{"compound": "zinc-blende ZnSe", "space_group": "F-43m", "method": "QSGW with the vertex", "band gap by QSGW with the vertex [eV]": 2.90, "least direct gap by QSGW with the vertex [eV]": 2.90, "measured": "band gap 2.58 eV (298 K), band gap 2.69 eV"}
{"compound": "SnSe3", "space_group": "P21/m", "method": "QSGW with the vertex", "band gap by QSGW with the vertex [eV]": 0.41, "least direct gap by QSGW with the vertex [eV]": 0.42}
{"compound": "tetragonal AgCd₂InSe₄", "space_group": "#121", "method": "QSGW with the vertex", "band gap by QSGW with the vertex [eV]": 1.58, "least direct gap by QSGW with the vertex [eV]": 1.58}
{"compound": "orthorhombic Ba₂Sc₂O₅", "space_group": "#55", "method": "QSGW with the vertex", "band gap by QSGW with the vertex [eV]": 5.80, "least direct gap by QSGW with the vertex [eV]": 5.93}
{"compound": "orthorhombic Ag₃PSe₄", "space_group": "#31", "method": "QSGW with the vertex", "band gap by QSGW with the vertex [eV]": 1.69, "least direct gap by QSGW with the vertex [eV]": 1.88}
{"compound": "cubic GaAl₃P₄", "space_group": "#215", "method": "QSGW with the vertex", "band gap by QSGW with the vertex [eV]": 2.64, "least direct gap by QSGW with the vertex [eV]": 2.64}
{"compound": "monoclinic SiSeS", "space_group": "#14", "method": "QSGW with the vertex", "band gap by QSGW with the vertex [eV]": 4.61, "least direct gap by QSGW with the vertex [eV]": 4.66}
{"compound": "MgZnS2", "space_group": "P-4m2", "method": "QSGW with the vertex", "band gap by QSGW with the vertex [eV]": 4.64, "least direct gap by QSGW with the vertex [eV]": 4.64}
{"compound": "orthorhombic SrCaSi", "space_group": "#62", "method": "QSGW with the vertex", "band gap by QSGW with the vertex [eV]": 0.95, "least direct gap by QSGW with the vertex [eV]": 0.97}
{"compound": "orthorhombic K₂MgS₂", "space_group": "#72", "method": "QSGW with the vertex", "band gap by QSGW with the vertex [eV]": 5.32, "least direct gap by QSGW with the vertex [eV]": 5.59}
{"compound": "Al2CS", "space_group": "I-42d", "method": "QSGW with the vertex", "band gap by QSGW with the vertex [eV]": 3.18, "least direct gap by QSGW with the vertex [eV]": 3.18}
{"compound": "tetragonal lithium scandate", "space_group": "#141", "method": "QSGW with the vertex", "band gap by QSGW with the vertex [eV]": 7.45, "least direct gap by QSGW with the vertex [eV]": 7.49}